DFT results

Formula & Case & Functional & Remark & Calculated band gap [eV] \\
\hline
perovskite CaTiO$_{3}$ with 4 Ca replaced by Ba and 4 Ti by Hf in a supercell of 8 formula units & one quasi-random cell, stress-free, space group P1 & HSE06 on r²SCAN+rVV10 geometries & not checked against measurements & 4.1 \\